Simulation summary

Compound & Symmetry & System & Theory & Remark & Result \\
\hline
Si on Ta's site in amorphous Ta36Si14N50 & - & mean over sites & RPBE on r2SCAN geometries & not checked against measurements; a learned potential made the glass; only 1 site gave a value; sites were chosen for an easy hop of the host's atom & binding energy to a neighboring Ta vacancy (positive = attractive) 0.01 eV; migration barrier into a neighboring Ta vacancy 0.91 eV; ΔQ relative to Ta self-diffusion (ΔEm − Eb, vacancy mechanism, Eb > 0 for attraction) -0.12 eV \\
β-Si3N4 & - & N-site Sb, on the N site with 3 Si neighbours at a mean 1.74 Å, net spin 0 μB at charge 0 and 1 μB at charge -1 & HSE06 & it has rearranged away from the named sites; one charge is never the lowest (negative U); such values missed their lab check & Franck–Condon relaxation energy in charge state 0 after a vertical transition from charge state -1 1.68 eV; S (q = 0, from the q = -1 geometry) 34; ħω_eff, charge state q = 0, along the 0/-1 configuration coordinate 45 meV; Franck–Condon relaxation energy in charge state -1 after a vertical transition from charge state 0 1.06 eV; S (q = -1, from the q = 0 geometry) 20; ħω_eff, charge state q = -1, along the 0/-1 configuration coordinate 47 meV \\
ferroelectric LiTaO3 & R3c & P on O's site & HSE06 & the host's gap is unsure; not checked against measurements & charge-state transition level (3+/5+) referenced to the VBM 3.14 eV; charge-state transition level (3+/5+) under the CBM 2.35 eV; charge-state transition level (-/3+) referenced to the VBM 4.04 eV; charge-state transition level (-/3+) under the CBM 1.44 eV \\
transition state in the aqueous cleavage of the Si-H bond of SiH(SiH3)2-H (a cluster model of silicon) by water & - & no further explicit waters, etchant at 1 mol/L, direct path with no adduct; at this point: Si-O forms, Si-H breaks and H transfer & B3LYP-D4/C-PCM & - & d(Si–H) for the bond to the leaving group 1.932 Å; imaginary frequency (absolute value) 1283 1/cm; forming Si–O bond distance 1.837 Å; angle between the forming bond and the leaving-group bond 68 deg \\
gaseous Pd(OH)2⁺ & - & quartet, cation of: dihydroxopalladium & B2GP-PLYP-D3(BJ)//ωB97X-D3(BJ) & the doublet is spin-contaminated, so the true gap may differ much & ΔEel(quartet → doublet) 0.16 eV \\
amorphous indium zinc oxide with an atomic In:Zn ratio of 1:3 & - & Zn atom (bonded to 4 O and 1 H; to 4 O without the defect; 1.88 Å from the defect) at an O vacancy holding one H (charge -1; as H on metal; the missing O was bonded to 1 In and 3 Zn; nearest metals Zn at 1.5 Å, Zn at 1.7 Å, Zn at 1.8 Å, Zn at 2.6 Å and Zn at 2.9 Å) & LAK on r2SCAN geometries & such values missed their lab check; a learned potential made the glass; metals trap two of the electrons, and in HSE06 such forms are almost never as stable as charge +1 & C_Q (e²qQ/h) of ⁶⁷Zn -18.0 MHz \\
O interstitial near the amorphous HfO2/amorphous In3GaZn2O8 interface & - & 2.8 Å into the amorphous HfO2 from interface 1, bonded to 3 Hf + 1 O at charge +2, bonded to 3 Hf at charge -2, Fermi level at the VBM of amorphous In3GaZn2O8, against O2 molecules & r2SCAN & one site in one model; the defect moves or rebonds away from this site; not checked against measurements & defect formation energy in charge state 0 0.61 eV; defect formation energy in charge state -1 0.92 eV \\
an isolated pair of neutral Ge and Pt atoms & - & lowest electronic state found, spin-unrestricted & scalar-relativistic r2SCAN & - & net number of unpaired electrons at 0.8 Å 2; net number of unpaired electrons at 0.9 Å 2; net number of unpaired electrons at 1 Å 2; net number of unpaired electrons at 1.1 Å 2; net number of unpaired electrons at 1.2 Å 0.00; net number of unpaired electrons at 1.3 Å 0.00 \\
CuAl2 & I4/mcm & H migration by the interstitial mechanism, no tunneling, in the slowest direction, within the (001) plane & PBEsol + harmonic transition-state theory on rescaled r2SCAN geometries and vibrations & not checked against measurements; in at least one functional the barrier is too small to resolve; rough, as the barrier is comparable to kT & log₁₀ D (D in m²/s) at 100 °C -11.6; log₁₀ D (D in m²/s) at 400 °C -9.3; log₁₀ D (D in m²/s) at 800 °C -8.3; effective activation energy of diffusivity, −kB d(ln D)/d(1/T), at 400 °C 0.37 eV; log10 of the diffusion pre-exponential factor D0 (m²/s) at 400 °C -6.5 \\
Se on S's site in free-standing monolayer 1T-SnS2 & - & - & HSE06 & one charge is never the lowest in HSE06 (negative U); a charge is only barely stable; such values missed their lab check & charge-state transition level (+/2+) referenced to the VBM 0.45 eV; charge-state transition level (+/2+) under the CBM 2.08 eV; defect level ε(+2/+1) with respect to the vacuum level -7.00 eV \\
the aqueous cleavage of the Si-O bond of Si(CH=CH2)(OH)2-OSiH3 (a cluster model of a low-k film or a silane's monolayer) by water (helped by H3PO4) & - & 3 further explicit waters, etchant at 1 mol/L, associative path & PBE0-D3(BJ)/SMD//B3LYP-D4 & this method missed its lab check & ΔG‡(25 °C, largest rise from reactants or any earlier minimum) 81.3 kJ mol⁻¹; common logarithm of the transition-state theory (TST) rate per bond per second in 1 molar etchant at 25 °C -1.5 \\
elementary step OBO* + * → BO* + O* on Mo(110) & - & - & r2SCAN+rVV10//rev-vdW-DF2 & the same calculation in rev-vdW-DF2 missed its lab check & intrinsic activation energy of the surface step, from the adsorbed reactant 0.55 eV \\
CuAu-I ordered InGaAs2 & - & H_i migration, an ordered alloy, path: the lowest for long-range travel along one line, charge +1 & PBEsol & not checked against measurements & activation energy for migration 0.47 eV \\
amorphous 1:1:2 indium-gallium-zinc oxide & - & O atom (bonded to 1 In and 3 Zn; 2.89 Å from the defect) at interstitial H (charge +1; as a hydroxyl; nearest metals Zn at 2.3 Å, Zn at 2.6 Å, Zn at 2.6 Å, In at 2.7 Å and In at 2.8 Å) & LAK on r2SCAN geometries & such values missed their lab check; a learned potential made the glass; the sign means little, as η is near 1 & ¹⁷O quadrupole coupling constant (C_Q) -2.21 MHz \\
CoSi2 & Fm-3m & freestanding nanowire (growth direction [110], diameter 1.63 nm), 63 atoms per repeat, as Co21Si42, 300 K, current along the wire & r2SCAN & not checked against measurements; the k-mesh may miscount a channel & ballistic conductance Gb 15.5 G₀; Sharvin conductance per unit area 0.574 ×10¹⁵ S/m²; ballistic conductance per area normalized to the bulk value 0.718; conductivity ratio σ/σ_bulk assuming equal, constant relaxation times 0.435 \\
one Mn atom on free-standing monolayer 1H-MoTe2 with one Mo vacancy & - & - & HSE06+rVV10 on r2SCAN+rVV10 geometries & the same calculation in r2SCAN+rVV10 missed its lab check & adsorption energy at the most stable site, relative to the isolated atom (positive = bound) 5.72 eV; ΔETS for atom permeation, referenced to the gas-phase atom -1.41 eV; energy change from an adatom on the pristine sheet to the most stable site -5.01 eV; transition-state energy for passing through the sheet, relative to an adatom on the pristine sheet -0.70 eV \\
C2H2 on Ru(10-11) & - & - & r2SCAN+rVV10//rev-vdW-DF2 & the same calculation in rev-vdW-DF2 missed its lab check on binding energies & harmonic Gibbs free energy of adsorption at 10 Pa and 200 °C -2.50 eV; harmonic Gibbs free energy of adsorption at 10 Pa and 300 °C -2.24 eV; harmonic Gibbs free energy of adsorption at 10 Pa and 400 °C -1.99 eV \\
the gas-phase dissociative electron attachment e⁻ + ZrCl(OH)3 → Zr(OH)3⁻ + Cl & - & - & ωB97M-V//ωB97X-D3(BJ) & not checked against measurements & 0 K thermochemical limit for the reaction 4.93 eV \\
a 2-atom Ag cluster on monolayer WSe2 & - & lowest form found, unreacted with the surface & HSE06+D3(BJ)//r2SCAN+rVV10 & the same calculation in r2SCAN+rVV10 missed its lab check & binding energy per atom relative to isolated adatoms (positive = bound) 0.56 eV; detachment energy of one atom to an isolated adatom 1.11 eV; cluster binding energy per atom with respect to atoms in vacuum (> 0 if bound) 1.32 eV \\
oxygen vacancy near the interface between a HfO2/SiO2 stack and Si0.5Ge0.5(001) strained to the silicon lattice & - & 2.2 Å into the amorphous SiO2 from interface 1, the upper (001) face of Si0.5Ge0.5 against SiO2, at a site bonded to 2 Si & HISS & one site in one model; shallow levels aren't counted & stable charge state q for EF anywhere in the Si0.5Ge0.5 band gap 0.00 e \\
4-atom W cluster on bare WC(0001), ending in W & - & lowest form found, unreacted with the surface & PBEsol & the same calculation in r2SCAN+rVV10 missed its lab check & binding energy per atom relative to isolated adatoms (positive = bound) 0.74 eV; detachment energy of one atom to an isolated adatom 1.66 eV; formation energy per metal atom (reference: bulk metal) 1.46 eV; cluster binding energy per atom with respect to atoms in vacuum (> 0 if bound) 7.68 eV; reaction energy for dissociation into adsorbed fragments of 2 and 2 atoms 2.00 eV \\
the aqueous conversion of [MoO3(H2SiO4)]²⁻ (tetrahedral, singlet, ligand bound by 1 O, protonated at O ×2) to [MoO3(H3SiO4)(OH)]²⁻ (trigonal bipyramidal, singlet, ligand bound by 1 O, protonated at O ×3) & - & balanced by liquid water; ligand, in any protonation state: silicate & PBE0-D3(BJ)/SMD//B3LYP-D4 with no outer waters & not checked against measurements & standard Gibbs energy change (ΔG°, 25 °C) 12.9 kJ mol⁻¹ \\
Si2N2O & Cmc21 & Si-site Zn, net spin 2 μB at charge 0 and 1 μB at charge -1, in a metastable form at charge -1 & HSE06 & such energies were too low in their lab check & vertical PL energy, conduction band electron captured by the defect at q = 0 4.49 eV; vertical optical transition energy for electron ionization at q = -1 6.14 eV; vertical PL energy, valence band hole captured by the defect at q = -1 0.45 eV; vertical optical transition energy for hole ionization at q = 0 2.10 eV \\
Cl in place of one Si atom in the top plane of the Si-terminated hexagonal MoSi2(10-11) surface & - & Cl relaxes off the site & RPBE on rescaled rev-vdW-DF2 geometries & the same calculation in rev-vdW-DF2 missed its lab check on pure metals; metastable, as the impurity lies lower away from the site & substitution energy of Cl for Si (Cl referenced to gas-phase HCl minus ½ H2, Si to solid Si) 0.07 eV; ΔE_seg (this site minus the equivalent site at 4.5 Å depth) -4.73 eV \\
tetragonal polymorph of ZrO2 (P42/nmc) with silicon replacing 9.38% of the host cations & - & stress-free, one quasi-random Zr29Si3O64 cell & r2SCAN+rVV10 & the tetragonal cell is distorted, and is tetragonal only on average; the cell is held, and may deform if free & mean Born charge of silicon 3.93 e; mean Born charge of zirconium 5.38 e; mean Born charge of oxygen -2.62 e \\
the reaction cyclo[CH2CHCHCHCHCH]* → C6H6* + H* on Si-terminated Mo3Si(110) & - & - & optB88-vdW//rev-vdW-DF2 & not checked against measurements & reaction energy relative to isolated adsorbed species, without coadsorbate interactions 0.24 eV \\
low-density a-InGaZnO4 model with ρ = 5.24 g·cm⁻³ & - & Zn atom (bonded to 4 O; 3.88 Å from the defect) at interstitial H (charge -1; as a hydroxyl; nearest metals Zn at 2.4 Å, In at 2.6 Å, In at 3.0 Å, Ga at 3.2 Å and Ga at 3.2 Å) & r2SCAN & not checked against measurements; a learned potential made the glass; metals trap two of the electrons, and in HSE06 such forms are almost never as stable as charge +1; includes a lasting rearrangement of the glass; without the cell's charged background, about 0.2 eV higher per unit of positive charge; with the core hole its sign may differ & initial-state Zn 1s core-level shift (CLS) from the mean Zn binding energy in the defect-free film 0.16 eV; Zn 1s binding energy shift in the initial-state approximation, relative to the same atom without the defect 0.26 eV \\
inward diffusion of C at the Si-terminated C54-TiSi2(111) surface & - & axes a < b < c, 1.5 C atoms/nm², from its most stable site up to 2.15 Å deep to that 2.15 to 4.3 Å deep & BEEF-vdW + harmonic transition-state theory on rescaled rev-vdW-DF2 geometries and vibrations & not checked against measurements; the clean surface is partly reconstructed; a host atom moved far off its site & log₁₀ k (T = 200 °C, k in s⁻¹) 1.7; log₁₀ k (T = 300 °C, k in s⁻¹) 3.7; log₁₀ k (T = 400 °C, k in s⁻¹) 5.1 \\
gas-phase reaction Si(CH3)3(N(CH3)2) + SiH(NH2)3 → SiH(CH3)3 + Si(NH2)3(N(CH3)2) & - & second reactant: a molecular model of a hydride on nitride; surface modeled: silicon nitride & transition-state theory with Eckart tunneling on ωB97M-V//ωB97X-D3(BJ) & not checked against measurements & log10 of the ratio of reaction rate to collision rate at 100 °C in the high-pressure limit -21.9; log10 of the ratio of reaction rate to collision rate at 200 °C in the high-pressure limit -18.9; log10 of the ratio of reaction rate to collision rate at 300 °C in the high-pressure limit -17.0; log10 of the ratio of reaction rate to collision rate at 400 °C in the high-pressure limit -15.6 \\
SiH3(NiPr2)/α-Al2O3(0001) adsorption system, bare surface & - & coverage 0.73 per nm², reacted: split into SiC6H16N (on Al and O) and H (on Al), 1 Si-H bond opened & HSE06-D3//r2SCAN+rVV10 & not checked against measurements; other products may be lower & reactive adsorption energy E_ads vs. gas-phase adsorbate (more negative = stronger binding) -2.38 eV \\
amorphous 5:1:3 indium-gallium-zinc oxide & - & H on metal at an O vacancy holding one H (charge -1; with two electrons trapped on metals) & HSE06 on r2SCAN geometries & such values missed their lab check, which had only other elements; a learned potential made the glass; most sites may ionize in a larger cell; most sites are probably less stable than at charge +1 & absolute ²H quadrupole coupling constant C_Q, averaged over 6 sites 0.067 MHz; minimum magnitude of the ²H quadrupolar coupling constant C_Q over 6 sites 0.036 MHz; magnitude of the ²H NQCC C_Q, highest of 6 sites 0.089 MHz; variability (1 SD) in the magnitude of the ²H QCC (C_Q) across 6 sites 0.023 MHz \\
the gas-phase dissociation MoO(NMe2)2 → Mo(NMe2)2 + O & - & - & PBE0-D3(BJ)//ωB97X-D3(BJ) & not checked against measurements & bond dissociation energy at 0 K 6.42 eV \\